When the Mössbauer hyperfine parameters of 119Sn in Au<sub>4</sub>InSn<sub>5</sub> in No. 71 is calculated with r²SCAN, the ⟨δ⟩ relative to CaSnO<sub>3</sub> or SnO<sub>2</sub> is 2.40 mm/s.